Calculated properties

compound	symmetry	case	functional	smallest nearest-neighbour separation between cobalt atoms [angstrom]	closest Co···Cu contact [angstrom]	closest Co···Al contact [angstrom]	smallest nearest-neighbour separation between copper atoms [angstrom]	closest Cu···Al contact [angstrom]	smallest nearest-neighbour separation between aluminum atoms [angstrom]
CuAl2	I4/mcm	randomly placed Co atoms on Cu sites, 2.9 per 100 lattice sites, or 9% of the Cu sites	PBEsol	2.49	2.41	2.44	2.36	2.50	2.68